Calculated properties

a free-standing (101) film of 6 cation layers cut from tetragonal (P42/nmc) HfO2, indexed on a 3.6 × 3.6 × 5.2 Å cell, 1×2 cell, bare | r2SCAN+rVV10 (remark: not checked against measurements; it may have no barrier to the lower form; only metastable) | average bond distance in metal layer 1 counting inward from the surface (mean of top and bottom) 2.126 Å | average bond distance in metal layer 2 counting inward from the surface (mean of top and bottom) 2.140 Å | average bond distance in metal layer 3 counting inward from the surface (mean of top and bottom) 2.143 Å
slab model of the orthorhombic Pca21 ZrO₂ (001) surface (free-standing, 4 cation layers), P ∥ c, F⁻(ads) on the P+ face and substitutional F_O on the P− face, 1 of each per 27 Å² cell | r2SCAN+rVV10 (remark: not checked against measurements) | ⟨d_bond⟩ in cation layer 1 from the P+ face 2.075 Å | ⟨d_bond⟩ in cation layer 2 from the P+ face 2.157 Å | ⟨d_bond⟩ in cation layer 3 from the P+ face 2.148 Å | ⟨d_bond⟩ in cation layer 4 from the P+ face 2.101 Å
M-phase (P21/c) Hf₀.₅Zr₀.₅O₂ (001) film with 7 layers of metal ions and vacuum on both sides, alternately stacked hafnium and zirconium planes, uncoated | r2SCAN+rVV10 (remark: not checked against measurements) | mean metal–ligand bond distance ⟨d⟩ in metal layer 1 numbered from the termination with the higher vacuum level 2.061 Å | mean metal–ligand bond distance ⟨d⟩ in metal layer 2 numbered from the termination with the higher vacuum level 2.124 Å | mean metal–ligand bond distance ⟨d⟩ in metal layer 3 numbered from the termination with the higher vacuum level 2.131 Å | mean metal–ligand bond distance ⟨d⟩ in metal layer 4 numbered from the termination with the higher vacuum level 2.132 Å | mean metal–ligand bond distance ⟨d⟩ in metal layer 5 numbered from the termination with the higher vacuum level 2.130 Å | mean metal–ligand bond distance ⟨d⟩ in metal layer 6 numbered from the termination with the higher vacuum level 2.122 Å